DFT results

With DFT (PBE), we obtain for Rb substituting for K (site 4 of 4) in K6Cl5Br (space group P2/m) (1 in 12) a calculated largest gap near E<sub>F</sub> of 4.662 eV and a calculated highest occupied to lowest unoccupied eigenvalue gap of 4.662 eV.

With DFT (LDA), we obtain for ordered ZrSn<sub>0.5</sub>Ge<sub>0.5</sub>SiN<sub>4</sub> (space group No. 6) (remark: doubtful) a harmonic mean of the directional hole effective masses of 1.622 m₀.